{"formula": "Ba5Sb3O", "sg": "I4/mcm", "xc": "r2SCAN+rVV10", "average Bader volume per Ba atom [Å3]": 30.2, "average Bader volume per Sb atom [Å3]": 53.9, "average Bader volume per O atom [Å3]": 18.6}
{"formula": "NaCu4O(PO4)2Cl", "sg": "P21/c", "xc": "r2SCAN+U", "unsigned quadrupole coupling constant (QCC) of Cl [MHz]": 11.8, "highest nuclear quadrupole resonance frequency of chlorine [MHz]": 5.95}